Relaxed structures from a DFT study of Cl on S's site next to N on S's site in MoS2 (P63/mmc); 2H polytype, at the measured lattice

They can include metastable forms, forms that only their symmetry keeps from distorting, and reference structures, such as a clean host or a free molecule. Many lattices were held, and may come from another functional. Learned potentials proposed many of the starting structures, and made any amorphous part.

A supercell with the defect (1 Cl, 40 Mo, 1 N and 78 S atoms), relaxed in r2SCAN:
120
Lattice="12.676 0 0 1.5845 -2.7444 -12.324 1.5845 13.7222 0" pbc="T T T"
S 6.275 -1.798 -10.793
S 9.51 -1.816 -10.818
S 12.743 -1.798 -10.793
S 4.744 0.847 -10.794
S 14.274 0.848 -10.794
S 7.923 0.919 -10.814
S 11.096 0.921 -10.814
S 3.171 3.637 -10.813
S 6.335 3.65 -10.818
S 9.509 3.67 -10.82
S 12.684 3.655 -10.819
S 4.754 6.404 -10.811
S 7.914 6.421 -10.818
S 11.095 6.419 -10.817
S 14.273 6.415 -10.816
S 3.227 9.198 -10.792
S 6.284 9.199 -10.792
S 9.494 9.171 -10.811
S 12.695 9.17 -10.811
N 3.171 -1.825 -10.153
Mo 7.926 -0.901 -9.254
Mo 11.093 -0.9 -9.254
Mo 3.17 1.808 -9.252
Mo 6.345 1.826 -9.254
Mo 9.509 1.841 -9.262
Mo 12.674 1.83 -9.255
Mo 4.754 4.565 -9.262
Mo 7.92 4.583 -9.267
Mo 11.097 4.583 -9.267
Mo 14.265 4.574 -9.265
Mo 3.18 7.32 -9.254
Mo 6.33 7.322 -9.254
Mo 9.503 7.333 -9.265
Mo 12.685 7.332 -9.264
Mo 7.905 10.082 -9.252
Mo 11.094 10.079 -9.262
Mo 14.282 10.082 -9.252
Mo 1.651 -0.948 -9.205
Mo 4.691 -0.948 -9.204
Mo 4.755 10.143 -9.204
S 1.575 0.916 -7.693
S 4.766 0.916 -7.692
S 7.933 0.927 -7.703
S 11.086 0.929 -7.703
S 3.169 3.65 -7.707
S 6.343 3.661 -7.707
S 9.51 3.675 -7.712
S 12.678 3.667 -7.709
S 4.755 6.393 -7.704
S 7.923 6.411 -7.709
S 11.095 6.417 -7.714
S 14.264 6.407 -7.709
S 3.179 9.145 -7.692
S 6.332 9.146 -7.692
S 9.504 9.163 -7.708
S 12.684 9.162 -7.708
S 7.929 11.91 -7.693
S 11.095 11.902 -7.702
S 14.258 11.911 -7.693
Cl 4.757 11.899 -7.399
S 1.579 -0.918 -4.622
S 4.755 -0.916 -4.619
S 7.92 -0.919 -4.628
S 11.091 -0.919 -4.629
S 3.168 1.824 -4.631
S 6.335 1.824 -4.63
S 9.505 1.824 -4.632
S 12.674 1.825 -4.633
S 1.583 4.569 -4.634
S 4.751 4.569 -4.633
S 7.92 4.57 -4.635
S 11.09 4.57 -4.636
S 3.167 7.316 -4.631
S 6.335 7.317 -4.632
S 9.505 7.316 -4.635
S 12.675 7.315 -4.635
S 4.751 10.056 -4.62
S 7.919 10.061 -4.629
S 11.09 10.061 -4.632
S 14.26 10.06 -4.629
Mo 1.582 0.913 -3.076
Mo 4.75 0.914 -3.07
Mo 7.921 0.912 -3.076
Mo 11.091 0.912 -3.076
Mo 3.166 3.654 -3.077
Mo 6.336 3.656 -3.079
Mo 9.505 3.656 -3.081
Mo 12.674 3.655 -3.079
Mo 1.582 6.399 -3.079
Mo 4.751 6.399 -3.078
Mo 7.921 6.4 -3.08
Mo 11.09 6.4 -3.081
Mo 3.165 9.143 -3.072
Mo 6.337 9.144 -3.072
Mo 9.505 9.145 -3.078
Mo 12.674 9.144 -3.078
Mo 4.75 11.89 -3.068
Mo 7.922 11.889 -3.07
Mo 11.09 11.89 -3.075
Mo 14.258 11.889 -3.07
S 3.162 1.827 -1.518
S 6.337 1.829 -1.521
S 9.506 1.829 -1.523
S 12.677 1.827 -1.52
S 1.581 4.569 -1.523
S 4.751 4.57 -1.524
S 7.922 4.572 -1.526
S 11.09 4.571 -1.526
S 3.166 7.311 -1.521
S 6.337 7.312 -1.523
S 9.506 7.314 -1.526
S 12.673 7.314 -1.525
S 1.58 10.058 -1.519
S 4.751 10.058 -1.517
S 7.923 10.058 -1.519
S 11.09 10.058 -1.523
S 3.165 12.811 -1.515
S 6.335 12.806 -1.514
S 9.507 12.806 -1.519
S 12.674 12.806 -1.518
